DFT results

Q: What does HSE06 give for the (110) surface of KIn2ClBr2 in I4/mmm (6.4 Å film)?
A: The computed bandgap is 3.36 eV.

Q: What does r²SCAN give for the MgSc2Ir (110) surface in Fm-3m (9.4 Å thin film)?
A: The computed bandgap is 0.00 eV.